Formula  Symmetry  Method  Splitting of the top two valence bands [eV]
monoclinic Na3TbEr2S6 (sodium terbium erbium sulfide)  C2/m, No. 12  r²SCAN  0.00
K2TlVSe4  I-42m  r2SCAN+rVV10  0.01
trigonal RbAlW2O8 (rubidium aluminum tungsten oxide)  P-3m1, No. 164  r²SCAN  0.02
C32H36Br2N4  P-1  r2SCAN+rVV10  0.14